Computed values

| Crystal | Space group | System | Method | Remark | Result |
|---|---|---|---|---|---|
| Cd2MgWO6 | P21/c | - | r²SCAN | - | volume 11.5 Å3/atom |
| ScCu$_3$O$_6$ | Cmmm | - | optB88-vdW | doubtful: it includes the strain energy of another functional's geometry | formation enthalpy -1.41 eV per atom |
| Zr$_2$Nb$_2$Cr$_6$CoNi | P2/m | - | HSE | - | formation enthalpy 0.61 eV per atom |
| Lu$_4$AuCu$_2$Ga | R$\bar{3}$m | keeping the Sc$_4$AuCu$_2$Ga lattice | GGA-PBEsol | - | c$_{33}$ 238.0 GPa; c$_{44}$ 43.12 GPa; Poisson's ratio (Voigt–Reuss–Hill average) 0.349; longitudinal sound velocity v$_l$ (polycrystalline) 4.012 km s⁻¹; speed of sound (shear waves, polycrystal) 1.932 km s⁻¹; Debye temperature from elastic constants 248.5 K |
| MgAgAlTe$_3$ | Cm | - | PBEsol+D3 | doubtful: it includes the strain energy of another functional's geometry | formation enthalpy -0.41 eV per atom |
| Mn$_4$PtPd$_2$Ni$_3$ | P4mm | - | BLYP | - | magnetic moment 1.72 μ_B/atom |
| β-tungsten monoboride | - | under uniaxial strain of +1.6% in the [010] direction | r²SCAN | - | distance from W to its farthest first-shell neighbor 2.531 Å; mean strain normal to the load axis -0.534 % |
| Zr$_3$Ti$_3$Ir$_2$ | R32 | - | HSE | - | density of electronic states g(E) within roughly 0.2 eV on either side of the Fermi level 0.780 states/eV per atom |